1. InGaZnO4 quenched into the amorphous state at 270 K ps⁻¹, O atom (bonded to 1 In and 2 Ga; to 1 In, 2 Ga and 1 Zn without the defect; 1.89 Å from the defect) at interstitial H (charge +1; as a hydroxyl; nearest metals In at 2.6 Å, In at 2.7 Å, In at 2.8 Å, Ga at 2.8 Å and Zn at 2.9 Å): HSE06 on r²SCAN geometries (remark: such values missed their lab check; a learned potential made the glass; includes a lasting rearrangement of the glass) ¹⁷O NMR quadrupolar coupling parameter C_Q 4.79 MHz
2. amorphous In-Ga-Zn oxide (In:Ga:Zn = 1:3:2), O atom (bonded to 2 Ga and 1 Zn at 1.83 to 1.96 Å) (the higher in coupling of 2 such), defect-free, quenched sample 7: HSE06 on r²SCAN geometries (remark: such values missed their lab check; a learned potential made the glass) ¹⁷O NMR quadrupolar coupling parameter C_Q 5.32 MHz
3. amorphous In-Ga-Zn oxide (In:Ga:Zn = 3:1:2), O atom (bonded to 2 In, 1 Ga and 1 Zn at 1.90 to 2.31 Å), defect-free, quenched sample 5: r²SCAN with semicore states (remark: such values missed their lab check; a learned potential made the glass) ¹⁷O NMR quadrupolar coupling parameter C_Q -3.22 MHz
4. In-Ga-Zn oxide (amorphous, 1:3:6 metal atomic ratio), O atom (bonded to 2 Ga and 2 Zn at 1.89 to 2.15 Å), non-defective cell, melt-quench realization 2: LAK on r²SCAN geometries (remark: such values missed their lab check; a learned potential made the glass) ¹⁷O NMR quadrupolar coupling parameter C_Q 2.74 MHz